| Compound | Symmetry | Method | Result |
|---|---|---|---|
| Ca3LaAg2 | No. 26 | r2SCAN | lanthanum 5d occupation number per atom 2.6; centroid of the occupied La 5d PDOS (E_F = 0) -1.07 eV; lanthanum 4f occupation number per atom 0.1; centroid of the occupied La 4f PDOS (E_F = 0) -1.24 eV; silver 4d occupation number per atom 9.8; centroid of the occupied Ag 4d PDOS (E_F = 0) -5.00 eV |
| Sr3Ag2Sb4 | No. 12 | r2SCAN+rVV10 | silver 4d occupation number per atom 9.9; centroid of the occupied Ag 4d PDOS (E_F = 0) -5.11 eV; antimony 5s occupation number per atom 1.8; centroid of the occupied Sb 5s PDOS (E_F = 0) -9.42 eV; antimony 5p occupation number per atom 4.2; centroid of the occupied Sb 5p PDOS (E_F = 0) -2.61 eV |
| NbPt4Zn3 | P4/mmm | r2SCAN | niobium 4d occupation number per atom 4.2; centroid of the occupied Nb 4d PDOS (E_F = 0) -2.77 eV; platinum 5d occupation number per atom 9.2; centroid of the occupied Pt 5d PDOS (E_F = 0) -3.69 eV; zinc 3d occupation number per atom 10; centroid of the occupied Zn 3d PDOS (E_F = 0) -7.50 eV |
| La2EuS4 | I-42d | r2SCAN | sulfur 3p occupation number per atom 4.6; occupied S 3p band center relative to the valence band maximum -3.75 eV |
| C12H8CoN2O6 | No. 15 | r2SCAN+rVV10 | carbon 2p occupation number per atom 2.4; occupied C 2p band center relative to the valence band maximum -6.19 eV; oxygen 2p occupation number per atom 4.6; occupied O 2p band center relative to the valence band maximum -4.65 eV |
| PdCuAg2 | No. 123 | r2SCAN | palladium 4d occupation number per atom 9.5; centroid of the occupied Pd 4d PDOS (E_F = 0) -2.25 eV; copper 3d occupation number per atom 9.8; centroid of the occupied Cu 3d PDOS (E_F = 0) -2.11 eV; silver 4d occupation number per atom 9.9; centroid of the occupied Ag 4d PDOS (E_F = 0) -4.66 eV |
| Pt3AuAs8 | R-3 | r2SCAN | platinum 5d occupation number per atom 8.7; centroid of the occupied Pt 5d PDOS (E_F = 0) -4.72 eV; gold 5d occupation number per atom 9.3; centroid of the occupied Au 5d PDOS (E_F = 0) -6.05 eV; arsenic 4s occupation number per atom 1.7; centroid of the occupied As 4s PDOS (E_F = 0) -11.67 eV |
| Cs2LaGdS4 | P-3m1 | r2SCAN+rVV10 | cesium 5p occupation number per atom 6.0; occupied Cs 5p band center relative to the valence band maximum -7.70 eV; lanthanum 5d occupation number per atom 1.7; lanthanum 4f occupation number per atom 0.2; occupied La 4f band center relative to the valence band maximum -0.64 eV; gadolinium 5d occupation number per atom 1.7 |
| W2Si | No. 140 | r2SCAN | tungsten 5d occupation number per atom 5.1; centroid of the occupied W 5d PDOS (E_F = 0) -3.17 eV; silicon 3p occupation number per atom 2.8; centroid of the occupied Si 3p PDOS (E_F = 0) -5.45 eV |
| Hf4GaAsN2 | No. 187 | r2SCAN | arsenic 4s occupation number per atom 1.4; centroid of the occupied As 4s PDOS (E_F = 0) -11.91 eV; arsenic 4p occupation number per atom 3.7; centroid of the occupied As 4p PDOS (E_F = 0) -3.75 eV; nitrogen 2p occupation number per atom 4.0; centroid of the occupied N 2p PDOS (E_F = 0) -5.86 eV |
| In6Ga3Br14 | No. 143 | r2SCAN+rVV10 | indium 5s occupation number per atom 1.9; occupied In 5s band center relative to the valence band maximum -3.02 eV; indium 5p occupation number per atom 0.8; gallium 4s occupation number per atom 1.1; occupied Ga 4s band center relative to the valence band maximum -7.32 eV; gallium 4p occupation number per atom 1.5 |
| LaRhPdSbAs | No. 129 | r2SCAN | lanthanum 5d occupation number per atom 2.1; centroid of the occupied La 5d PDOS (E_F = 0) -2.58 eV; lanthanum 4f occupation number per atom 0.2; centroid of the occupied La 4f PDOS (E_F = 0) -1.80 eV; rhodium 4d occupation number per atom 8.5; centroid of the occupied Rh 4d PDOS (E_F = 0) -2.91 eV |
| CaLaZn4 | No. 44 | r2SCAN | lanthanum 5d occupation number per atom 3.1; centroid of the occupied La 5d PDOS (E_F = 0) -1.83 eV; lanthanum 4f occupation number per atom 0.2; centroid of the occupied La 4f PDOS (E_F = 0) -1.10 eV; zinc 3d occupation number per atom 10; centroid of the occupied Zn 3d PDOS (E_F = 0) -7.23 eV |
| barium trisulfide (BaS3) | No. 113 | r2SCAN+rVV10 | barium 5p occupation number per atom 6.0; occupied Ba 5p band center relative to the valence band maximum -12.40 eV; sulfur 3p occupation number per atom 4.6; occupied S 3p band center relative to the valence band maximum -3.10 eV |
| Sc2NiGeSi | C2/m | r2SCAN | germanium 4p occupation number per atom 3.3; centroid of the occupied Ge 4p PDOS (E_F = 0) -2.94 eV; silicon 3p occupation number per atom 3.2; centroid of the occupied Si 3p PDOS (E_F = 0) -3.51 eV |
| Sr2InTaO6 | No. 12 | r2SCAN | oxygen 2p occupation number per atom 5.1; occupied O 2p band center relative to the valence band maximum -1.69 eV |